{"compound": "a shorted capacitor of polar (Pca21) Hf0.5Zr0.5O2 (001) between Ti-ended TiN(111) electrodes", "system": "8 cation planes thick, ordered alloy, rock-salt TiN strained to fit the film, abrupt single-domain model, polarization counted from cubic fluorite, with 1/6 O added for each outermost cation at its top interface, polarized away from the top interface", "method": "LDA on r²SCAN+rVV10 geometries", "remark": "not checked against measurements; the film became distorted at an interface; the reference film became distorted at an interface; includes any change in the interface's reconstruction", "oxidation energy of the stoichiometric interface (relative to O2 at 0 K, uncorrected) [eV per O added]": -5.67}
{"compound": "gas-phase reaction ZnCl2(NHMe2) → ZnCl2 + HNMe2", "method": "a collision-limit estimate on CCSD(T)//PBE0-D3(BJ)", "remark": "not checked against measurements", "log10 of an upper bound on the high-pressure rate constant in s⁻¹ at 200 °C": 4.6, "log10 of an upper bound on the high-pressure rate constant in s⁻¹ at 300 °C": 6.8, "log10 of an upper bound on the high-pressure rate constant in s⁻¹ at 400 °C": 8.3}
{"compound": "bare (010) face of beta-Ga2O3", "system": "surface Ga atom (bonded to 4 O; 0.4 Å below the surface's top heavy atom; one of 4 alike)", "method": "PBEsol ΔSCF on r²SCAN+rVV10 geometries", "remark": "its lab check passed, but had no case like this; the surface is metastable, as it has a lower form", "ΔE_B(Ga 2p3/2) relative to the substrate line [eV]": 0.23}
{"compound": "heavily zirconium-doped ZnO (P63mc, 2.78% of the zinc replaced, 1.2×10²¹ dopant atoms/cm³)", "system": "periodically doped with neutral impurities, r2SCAN cell parameters from before doping, excluding SOC", "method": "LAK on r²SCAN geometries", "remark": "not checked against measurements", "center of the conduction-band Zr d level relative to the valence band edge [eV]": 4.24, "lower edge of the Zr d level in the conduction band relative to the VBM [eV]": 4.18, "maximum energy of the Zr d band within the conduction band (VBM = 0) [eV]": 4.35, "occupied fraction of the conduction-band zirconium d level [%]": 0.0, "percentage zirconium character of the resonant Zr d level in the conduction band [%]": 66}
{"compound": "CH2CO(ads) → CH2(ads) + CO(ads) on Ni(111)", "method": "rev-vdW-DF2", "remark": "not checked against measurements", "Δ_rE for separately adsorbed species [eV]": -0.88}
{"compound": "orthorhombic TiSi2 (titanium disilicide)", "space_group": "Fddd, no. 70", "system": "Au substituting for Ti (Au_Ti)", "method": "r2SCAN meta-GGA", "Au Bader charge [e]": -0.90, "magnetic moment on the Au atom [μB]": 0.0, "defect relaxation volume [Å3]": 3.6, "minimum Au-Si distance [Å]": 2.63, "minimum Au-Ti distance [Å]": 3.20}
{"compound": "gaseous Ru(allyl)(CO)", "system": "name: (allyl)(carbonyl)ruthenium", "method": "PBE0-D3(BJ)//ωB97X-D3(BJ)", "remark": "not checked against measurements; a ground state's spin is unsure", "AEA [eV]": 0.94, "anion VDE [eV]": 1.11}
{"compound": "LaF3(0001) slab", "system": "ligand transfer F* + SiCl4 → Cl* + SiFCl3, which hands Cl to a top La atom (originally bonded to 9 F), surface area of 1.33 nm² per cell", "method": "RPBE//r²SCAN+rVV10", "remark": "not checked against measurements; other bonds change too", "adsorption energy of the reactant in the initial state, negative when bound [eV]": 0.73, "ΔE_r from isolated reactants to desorbed products [eV]": -0.40, "reaction energy before product desorption, relative to the separated reactants [eV]": -0.13, "ΔE_des of the gaseous product [eV]": -0.27}